DFT results

RPBE//rev-vdW-DF2 run on bond scission of adsorbed CFO that gives CO* and F* on molybdenum (110) finished: activation barrier relative to the adsorbed reactant = 0.19 eV
optB86b-vdW on r2SCAN geometries run on ZrC (space group Fm-3m, cubic), neutral C vacancy defect (VC), rich conditions defined by equilibrium with the elemental solids or by vacancy formation energies falling to zero, other intermetallic or compound phases disregarded (remark: not checked against measurements) finished: formation energy under Zr-rich conditions = 0.00 eV, formation energy under C-rich conditions = 1.19 eV
RPBE//r2SCAN+rVV10 run on hydroxylated α-cristobalite SiO2(101) with 4.9 single silanols per nm², reaction O-WF5* + H2O → O-WF4(OH)* + HF (co-reactant's ligand exchange; following O-H* + WF6 → O-WF5* + HF; the grafted W is bonded to one O of the surface), surface cell area 1.63 nm² (remark: r2SCAN+rVV10 missed its lab check on barriers) finished: ΔE‡ (from the adsorbed state) = 1.30 eV, E_TS − E(separated reactants) = 0.91 eV, activation energy of the reverse reaction starting from the adsorbed products = 0.00 eV, E_a,overall incl. desorption (largest energy increase from any state to a later one) = 1.30 eV
rev-vdW-DF2//r2SCAN+rVV10 run on bare CoO(100) surface, reaction Co* + Hhfac(g) → Co(hfac)* + H* (on O) at a top Co atom (originally bonded to 5 O), surface unit cell of 1.42 nm² (remark: not checked against measurements; its electronic state is in doubt) finished: reaction energy of ligand uptake = -1.60 eV
HSE06+rVV10 on r2SCAN+rVV10 geometries run on Hf adatom on suspended graphene with a double vacancy in which 4 of the edge carbons are substituted by O (remark: the same calculation in r2SCAN+rVV10 missed its lab check) finished: transition-state energy relative to the isolated atom, for passage through the sheet = -4.24 eV, transition-state energy for passing through the sheet, relative to an adatom on the pristine sheet = -2.61 eV
ωB97M-V/SMD//B3LYP-D4 run on the aqueous reaction H2O + H4O6Si2 (SMILES O[Si]1(O)O[Si](O)(O)O1) → Si(OH)3(OSi(OH)3), undissociated molecules at 1 mol/L in pure water, no explicit solvent (remark: checked against only a few measurements) finished: G(products) − G(reactants) at 25 °C = -75.8 kJ mol⁻¹, electronic energy change of the reaction = -105.1 kJ mol⁻¹
B2GP-PLYP-D3(BJ)//ωB97X-D3(BJ) run on dissociation of an isolated BF2Br molecule into BFBr and F⁻ upon capture of a free electron (remark: not checked against measurements) finished: thermochemical threshold at 0 K = 3.76 eV
r2SCAN+SOC run on BaPd (space group Cmcm, orthorhombic), after r2SCAN structural relaxation, unit cell with a < c < b finished: Sharvin conductance per unit area through the (001) plane = 0.0885 ×10¹⁵ S/m², Sharvin conductance per unit area through the (100) plane = 0.0535 ×10¹⁵ S/m², Sharvin conductance per unit area through the (010) plane = 0.0584 ×10¹⁵ S/m², Sharvin conductance per unit area through the (110) plane = 0.0549 ×10¹⁵ S/m², Sharvin conductance per unit area through the (101) plane = 0.0788 ×10¹⁵ S/m², Sharvin conductance per unit area through the (011) plane = 0.0887 ×10¹⁵ S/m²
PBEsol ΔSCF on r2SCAN+rVV10 geometries run on β-Si3N4(0001) with 6.0 OH and 6.0 NH per nm², Cl atom (in Cl3Hf; bonded to Hf; one of 3 alike) of the adsorbed product of the step O-H* + HfCl4 → O-HfCl3* + HCl, coverage 0.67 per nm² (remark: not checked against measurements; the surface is metastable, as it has a lower form; the product may have lower forms) finished: Cl 2p3/2 core-level shift (CLS) from the line of Cl bound to Hf in gas-phase HfCl4 = -0.70 eV
B2GP-PLYP-D3(BJ)//ωB97X-D3(BJ) run on gaseous BCl3(NHMe2), name: trichloro(dimethylamine)boron (remark: not checked against measurements; the ion is at best metastable; a dipole-bound anion wouldn't show in this basis) finished: EA_ad (anion is a loosely bound fragment complex) = -0.56 eV
transition-state theory on optB88-vdW//r2SCAN+rVV10 run on clean (0001) facet of Ru, TiCl4 adsorbed, 1.01 nm² surface unit cell, gas-phase pressure of 10 Pa (remark: not checked against measurements) finished: log₁₀ of the equilibrium fractional surface coverage of the undissociated molecule at 250 °C, reactions excluded = 0.0
rev-vdW-DF2//r2SCAN+rVV10 run on H-covered GaN(0001), neutral Mg atom on Ga's site, H on three top atoms in four, 1.05 nm² cell (remark: r2SCAN+rVV10 missed its lab check; includes a rearrangement of the surface; other bonds change too; the polar slab has an unscreened field) finished: segregation energy from the fifth atomic layer to the top atomic layer (a covered site) (negative if favourable) = -0.54 eV
DFT (LDA) run on wurtzite GaN co-doped with Mg (4.17% of cation sites) and Ge (4.17% of cation sites), fully relaxed, single Ga44Mg2Ge2N48 SQS, single domain (remark: not checked against measurements) finished: second-order elastic constant C11 = 358 GPa, second-order elastic constant C12 = 136 GPa, second-order elastic constant C13 = 100 GPa, second-order elastic constant C33 = 396 GPa, second-order elastic constant C44 = 94 GPa
scalar-relativistic CCSD(T) run on an isolated pair of neutral V and I atoms, lowest electronic state found, classical scattering by the repulsive part of the potential, by centre-of-mass energy (remark: not checked against measurements) finished: transport cross section at 100 eV = 4.77 Å², transport cross section at 300 eV = 2.92 Å², transport cross section at 1000 eV = 1.49 Å², transport cross section at 3000 eV = 0.770 Å²
DD-RSH-CAM run on wurtzite InN (space group P63mc), Ti on In's site finished: r_min(Ti–N), charge state q = +1 = 1.94 angstrom, displacement of Ti from the lattice site in charge state +1 = 0.01 angstrom
CCSD(T)//ωB97X-D3(BJ) run on the gas-phase dissociative electron attachment e⁻ + ZrCl(NH2)3 → Zr(NH2)3⁻ + Cl (remark: not checked against measurements) finished: thermochemical threshold at 0 K = 4.91 eV